DFT results

With r²SCAN, we obtain for I trapped at a vacancy of Al in Al₃Sc [Pm3̄m] (4 Sc and 8 Al around the iodine atom) an I vibrational energy ħω (lowest of three modes, frozen host lattice) of 9 meV, a second-lowest of the three local vibrational mode energies of I (host atoms fixed) of 15 meV and a highest vibrational mode energy ħω of I (host atoms fixed) of 15 meV.

Calculations on a substitutional Co impurity (Co_Pt) in fcc Pt with GGA-PBEsol (remark: this method missed its lab check) yield a ΔE^f (hydrostatic, ΔV/V0 = -1.5%) of -98 meV, a ΔE^f (hydrostatic, ΔV/V0 = +1.5%) of 89 meV, a formation energy shift under -2% in-plane biaxial strain on (111) of -90 meV, a formation energy shift under +2% in-plane biaxial strain on (111) of 108 meV, a strain-induced shift in formation energy, uniaxial stress along [100], ε = -1% of -11 meV and a strain-induced shift in formation energy, uniaxial stress along [100], ε = +1% of 11 meV.

With PBEsol on r2SCAN geometries, we obtain for W on Ni's site in amorphous Ni60Nb40 (mean over sites) (remark: the same calculation in r2SCAN missed its lab check; a learned potential made the glass; only 1 site gave a value; sites were chosen for an easy hop of the host's atom) an activation energy of the vacancy hop relative to that of Ni itself (difference in barriers minus vacancy binding) of -0.03 eV.

With r2SCAN-D4//PBE0-D3(BJ), we obtain for the gas-phase reaction BiFCl2 → BiCl2 + F (remark: not checked against measurements) an enthalpy of bond dissociation at 298 K of 407.5 kJ/mol.

Calculations on the third transition state in the aqueous cleavage of the Si-N bond of Si(NH2)(OH)2-NH2 (a cluster model of silicon nitride) by water (3 further explicit waters, in pure water, associative path; at this point: 2 H transfers) with B3LYP-D4/C-PCM yield a d(Si–N) for the bond to the leaving group of 1.961 Å and an imaginary-mode frequency νi (magnitude) of 876 1/cm.

With rev-vdW-DF2, we obtain for NH₃ on MeCp-covered Ir(111) (MeCp coverage 1.9 nm⁻²) (surface cell area 1.61 nm²) (remark: this method missed its lab check on clean surfaces; the clean surface's cell may differ in width) a change in adsorption energy relative to the clean surface (positive = weaker binding) of 0.49 eV.

Calculations on a C atom (in C2H5; bonded to 2 H and C, and to Al of the surface; one of 2 alike) of reacted AlEt3 (split into C2H5Al (on O) and 2 × C2H5 (on Al)) on bare alpha-Al₂O₃ (0001) (surface concentration Γ = 0.73 nm⁻²) with r2SCAN on r2SCAN+rVV10 geometries (remark: other products may be lower) yield a Bader charge on C in the ground state of -0.63 e, a QTAIM charge of C in the presence of the core hole, including the hole's charge of -1.31 e, an adsorbate Bader electron gain in the core-hole state (overstates charge transfer) of 0.17 and a highest minus lowest initial-state C 1s core-level shift (CLS) among like atoms of 0.10 eV.

With BEEF-vdW on rescaled rev-vdW-DF2 geometries, we obtain for B in place of one Ti atom 4.2 Å below the Si-terminated C49-TiSi2(021) surface (axes a < c < b, B relaxes off the site) (remark: the same calculation in rev-vdW-DF2 missed its lab check on pure metals; the real surface would probably be partly covered by its own adatoms; metastable, as a structure with a displaced host atom lies lower) a substitution energy of B for Ti (B referenced to gas-phase BH₃ minus 3/2 H₂, Ti to solid Ti) of 3.54 eV.

Calculations on the gas-phase dissociation Si(OH)2(OEt) → Si(OH)2 + OEt with r2SCAN-D4//ωB97X-D3(BJ) (remark: not checked against measurements; a structure keeps a stray imaginary mode) yield a bond dissociation energy at 0 K of 2.91 eV.

Calculations on the aqueous cleavage of the Si-O bond of Si(OH)3-OGe(OH)3 (a cluster model of SiGe's oxide) by HF2⁻ (3 further explicit waters, etchant at 1 mol/L, associative path) with ωB97M-V/SMD//B3LYP-D4 (remark: this method missed its lab check; the change with temperature is unreliable) yield a maximum Gibbs energy rise from the reactants or any minimum to a later transition state at 80 °C of 56.1 kJ/mol and a base-10 logarithm of the per-bond Eyring rate in s⁻¹ at 80 °C and an etchant concentration of 1 mol L⁻¹ of 4.6.

Calculations on Ru substituting for Al at the Σ5 (310)[001] symmetric tilt grain boundary in θ-CuAl2 (one solute atom per 0.91 nm²) with RPBE (remark: not checked against measurements) yield a min E_seg vs. substitutional solute in bulk CuAl₂ (E_seg < 0: segregation favored) of -0.73 eV.

Calculations on the initial uptake of trimethylaluminium with no inhibitor on bare Cu(111) vs. a-SiO₂ (4.1 OH/nm²) (partial pressure of the precursor: 10 Pa) with transition-state theory on optB88-vdW//r2SCAN+rVV10 (no better than guessing on published processes) (remark: r2SCAN+rVV10 missed its lab check on sticking probabilities; first steps on ideal surfaces, not a film's selectivity; one patch of a glass that a learned potential made; the limits are for a further step that takes 1 s or no time; the slab has a lower form; this approach missed its lab check on selectivity; uptake on Cu(111) may be too high) yield a lower limit of log_10[R_uptake(Cu(111))/R_uptake(SiO₂)] at 150 °C of -8.7, a lower limit of log_10[R_uptake(Cu(111))/R_uptake(SiO₂)] at 250 °C of -7.9, a lower limit of log_10[R_uptake(Cu(111))/R_uptake(SiO₂)] at 350 °C of -7.4, an upper limit of the common logarithm of the uptake rate on Cu(111) divided by that on SiO₂, 150 °C of 0.0, an upper limit of the common logarithm of the uptake rate on Cu(111) divided by that on SiO₂, 250 °C of -0.2 and an upper limit of the common logarithm of the uptake rate on Cu(111) divided by that on SiO₂, 350 °C of -0.5.

With r²SCAN, we obtain for a Ga₂Se₃ monolayer in the α-In₂Se₃ structural family (in a form that is polar, but stacked as AbBaC, on its own relaxed lattice) (remark: not checked against measurements) a total-energy difference E − E(polar) of 7.43 meV per 5-atom cell.

Calculations on Sn on In's site in wurtzite InN [P63mc] (charge +1, no free-carrier scattering, 1e20 defects/cm³, averaged over directions) with HSE06 (partly with r2SCAN force constants) + T-matrix and Boltzmann transport (remark: the same calculation in r2SCAN missed its lab check on dopants that give free carriers; the defect's scattering is probably a little low) yield a relative decrease in lattice thermal conductivity κL at 300 K of 18 % and a Δ(1/κ) at 300 K of 1.7 m K/kW.

With r2SCAN+rVV10, we obtain for a substrate-free ZrO₂ film 8 cation layers thick, cut parallel to the (100) plane of the tetragonal P42/nmc crystal (indexing cell: 3.6 × 3.6 × 5.2 Å, adsorbate: O (as peroxide), coverage per face: 3 O per 37 Å² cell) (remark: not checked against measurements; only metastable; rough) a triplet–singlet energy difference (positive when the singlet is lower) of 3.4 eV.

With LDA on r2SCAN+rVV10 geometries, we obtain for a shorted HfO₂-based FeCAP (Pca21 phase, (111) orientation) with Rh(111) electrodes (MFM stack with abrupt interfaces, single-domain FE of 6 cation layers, FCC rhodium strained to the FE lattice, P counted from nonpolar cubic fluorite) (remark: the same calculation in r2SCAN+rVV10 missed its lab check; includes any change in the interface's bonding) a ΔΦB for electrons (P away from electrode − P toward electrode) of -0.08 eV.

With ωB97M-V//r2SCAN+rVV10, we obtain for SiH₄ on hydroxylated hexagonal La₂O₃(0001) at 10.0 OH nm⁻² (adsorbed as the whole molecule, 0.83 per square nanometre) (remark: not checked against measurements; one of several forms of this termination; the surface is metastable, as it has a lower form) an Ead (negative values indicate attraction to the surface) of -0.38 eV.

With r2SCAN+rVV10, we obtain for a Pca2_1 Hf₀.₅Zr₀.₅O₂(111) ferroelectric capacitor with N-terminated VN(111) electrodes under short-circuit boundary conditions (6 cation planes thick, ordered alloy, rock-salt VN strained to fit the film, abrupt single-domain model, polarization counted from cubic fluorite, planes counted from the interface that the polarization points away from) (remark: not checked against measurements; the electrode is strained by up to 6.9%; an electrode reconstructed) a mean QTAIM charge of the cations in cation plane 1 of 2.66 e, a mean QTAIM charge of the cations in cation plane 2 of 2.67 e, a mean QTAIM charge of the cations in cation plane 3 of 2.67 e, a mean QTAIM charge of the cations in cation plane 4 of 2.67 e, a mean QTAIM charge of the cations in cation plane 5 of 2.67 e and a mean QTAIM charge of the cations in cation plane 6 of 2.58 e.

With r²SCAN, we obtain for an O atom (bonded to 4 Zn; 2.74 Å from the defect) at interstitial H (charge +1; as a hydroxyl; nearest metals In at 2.6 Å, In at 2.6 Å, Zn at 2.7 Å, Zn at 2.8 Å and Zn at 3.0 Å) in amorphous In-Zn-O with In:Zn = 2:1 (remark: not checked against measurements; a learned potential made the glass; includes a lasting rearrangement of the glass; without the cell's charged background, about 0.2 eV higher per unit of positive charge; with the core hole its sign may differ) an initial-state O 1s core-level binding energy shift relative to the O average in the defect-free film of -0.06 eV and an O 1s binding energy shift without final-state effects, relative to the same atom in the absence of the defect of -0.13 eV.

With vdW-DF2, we obtain for SiHCl3 adsorbed on TiN(111), with a full layer of O in the places of the next N (coverage 1.08 per nm², intact) (remark: not checked against measurements; an idealized termination) an Ead (negative values indicate attraction to the surface) of -0.39 eV.

Calculations on HfCp2Cl2 adsorbed on Si0.5Ge0.5(100)-(2×1), with one H on each dimer atom (adsorbed as the whole molecule, 0.82 per square nanometre) with r2SCAN+rVV10 (remark: one random arrangement of the alloy) yield a closest nonbonded contact between adsorbate Hf and surface H of 3.27 Å, a largest change in Hf-C bond length on adsorption of 0.028 Å, a largest change in Hf-Cl bond length on adsorption of 0.015 Å and a largest change in carbon-carbon bond length on adsorption of 0.013 Å.

With r2SCAN on r2SCAN+rVV10 geometries, we obtain for an O atom (bonded to H and C, and to Al of the surface) of intact adsorbed iPrOH on bare NiAl(110) (coverage 1.08 per nm²) a Bader charge on O in the ground state of -1.31 e, a QTAIM charge of O in the presence of the core hole, including the hole's charge of -0.94 e and an adsorbate Bader electron gain in the core-hole state (overstates charge transfer) of 0.38.

With HSE06 ΔSCF on r2SCAN geometries, we obtain for a metal with a share of the trapped electrons at interstitial H (charge -1; with two electrons trapped on metals) in non-crystalline In–Ga–Zn oxide with [In]:[Ga]:[Zn] = 1:1:2 (remark: not checked against measurements; a learned potential made the glass; without the cell's charged background, about 0.2 eV higher per unit of positive charge; some sites may ionize in a larger cell; some sites aren't minima in HSE06; most sites include a lasting rearrangement of the glass; most sites are probably less stable than at charge +1) a mean shift in In 3d core-electron binding energy (ΔCEBE) across 20 sites where the atom is indium, measured from that element's average in the defect-free film of -0.50 eV, an In 3d binding energy minus its mean value in the defect-free film (minimum over 20 In sites) of -1.14 eV, a highest In 3d core-level shift among 20 In sites, relative to the mean In 3d binding energy of the defect-free film of 0.01 eV, an average In 3d binding energy shift of the 8 In atoms coordinated by 3 O, with respect to the In average in the defect-free film of -0.46 eV, an average In 3d binding energy shift of the 9 In atoms coordinated by 4 O, with respect to the In average in the defect-free film of -0.54 eV and an average In 3d binding energy shift of the 3 In atoms coordinated by 5 O, with respect to the In average in the defect-free film of -0.50 eV.

With r2SCAN+rVV10, we obtain for a 5-atom ruthenium nucleus on the clean RuO₂(110) surface (unreacted adsorbed state) (remark: this method missed its lab check; the program warned about an electronic state; the slab's magnetism may be an artefact) an energy of the heaped or upright form less the flat-lying form of -0.59 eV.